First-principles data

monoclinic Ga<sub>6</sub>Nb<sub>4</sub>TiHf in C2/m, No. 12 by TM (remark: doubtful: it includes the strain energy of another functional's geometry) → E<sub>form</sub> -0.4 eV per atom
orthorhombic AuAgMg<sub>4</sub>Ba<sub>2</sub>Si<sub>2</sub> in Amm2, No. 38 by DFT-r2SCAN → V/N 25 Å^3/atom
tetragonal MnIrO<sub>4</sub> in I4<sub>1</sub>md, No. 109, neutral Ir<sub>Mn</sub> defect, 24-atom cell, chemical potentials of the pure elements by DFT-r2SCAN (remark: doubtful) → energy of formation 3.5 eV
tetragonal NbTaHf<sub>2</sub>C<sub>4</sub> in I4/mmm, No. 139, Cl<sub>C</sub> defect (next to 4 Hf, 1 Nb and 1 Ta), 1 of 16 replaced by DFT-HSE06 → mean density of states in a window of roughly ±0.4 eV centred on E<sub>F</sub> 0.228 states/eV per atom
cubic InZnNiTi in F-43m, No. 216, (110) surface, slab thickness = 4.4 Å by DFT-PBEsol → γ<sub>surf</sub> 1.3 J/m^2
zinc-blende BeS in F-43m, No. 216, Ru<sub>Be</sub> defect, 1 of 27 replaced by DFT-PBEsol → net spin magnetic moment per cell 2 μ_B, maximum local spin moment 0.971 μ_B
monoclinic Cu<sub>4</sub>Mg<sub>8</sub>Ca in C2/m, No. 12, neutral V<sub>Mg</sub> defect (12-fold site), 26-atom cell, chemical potentials of the pure elements by DFT-PBEsol → energy of formation 0.9 eV
La4IrPdTe2 in P2/m by DFT-r2SCAN → a 7.466 Å, b lattice parameter 4.318 Å, c-axis length 8.069 Å
BaCaAg2TeSF2 in Imm2 by DFT-HSE06 → crystal density 5.749 g/cm3, mean NN distance 2.602 Å, a 5.981 Å, b lattice parameter 6.038 Å, c-axis length 18.90 Å, average distance from Te to its 4 nearest neighbors 2.842 Å
trigonal MnSb<sub>2</sub>O<sub>6</sub> in P-31m, No. 162, (11-20) surface, slab thickness = 7.8 Å by LDA+U → magnetization M 0.6 μ_B/atom
hexagonal ZnCaSi in P6<sub>3</sub>/mmc, No. 194, Ni<sub>Zn</sub> defect, 1 of 8 replaced by BEEF-vdW (remark: doubtful) → substitution energy E<sub>sub</sub> 0.0 eV
tetragonal CaSrO<sub>2</sub> in P4/mmm, No. 123, N<sub>O</sub> defect (next to 2 Ca and 4 Sr), 1 of 16 replaced by DFT-r2SCAN → a 3.538 Å, c-axis length 5.011 Å, average bond length at the dopant site (6 nearest neighbors) 2.533 Å, volume change per atom 0.633 %
Sc2AlSi2 in P4/mbm, neutral B interstitial, 30-atom cell, from the pure elements by DFT-HSE06 (remark: doubtful: it includes the strain energy of another functional's geometry) → energy of formation 1.0 eV
orthorhombic MnCaOS in Cmc2<sub>1</sub>, No. 36, (100) surface, slab thickness = 7.5 Å by PBEsol+DMFT (remark: not the ground state) → largest local d moment surviving at long times in the paramagnet 4.792 μ_B, largest equal-time local magnetic moment of any d shell 4.813 μ_B
orthorhombic NbTa<sub>3</sub>C<sub>4</sub> in Fmm2, No. 42 by r2SCAN+SOC → mean density of states in a window of roughly ±0.4 eV centred on E<sub>F</sub> 0.701 states/eV per atom
WV3Se8, sheet by HSE12s → maximum local spin moment 1.551 μ_B